| Formula | Space group | System | Method | Result | experiment |
|---|---|---|---|---|---|
| Cs₂TaSI₅ | I4mm, #107 | - | HSE06 hybrid DFT | unit-cell parameter a 8.177 Å; length of lattice vector c 11.93 Å; density ρ 4.636 g/cc; mean distance to the closest neighbouring atom 2.973 Å; average distance d_avg from Cs to the 12 nearest atoms 4.139 Å | - |
| BN | F-43m | -1.5% uniaxial strain along [111] | r2SCAN meta-GGA | calculated band-gap energy 4.93 eV | unstrained BN (cubic, F-43m): band gap = 6.0 eV (uncertainty 0.5 eV, X-ray emission spectra) |
| LuSb₂O₄Cl | P4/mmm, #123 | +2.4% biaxial strain in the (100) plane | r2SCAN meta-GGA | strain energy E_s 6.772 meV atom⁻¹; direction-averaged in-plane stress σ_ip (positive for tension) 2.861 GPa | - |
| InGaS3 | Cmc21 | - | r2SCAN+D3(BJ)-ATM | average volume per atom 22.4 A^3/atom | - |